| Formula | Symmetry | System | Method | Result |
|---|---|---|---|---|
| InZr4C2S (11-20) | #187 | 8.4 Å thick film | WC | E_vac − EF 2.72 eV |
| Sc3Lu3Se4S4 | #2 | - | MACE-MPA-0 (machine-learned potential) | speed of sound (shear waves, polycrystal) 2.526 km/s; ΘD (elastic) 292.9 K |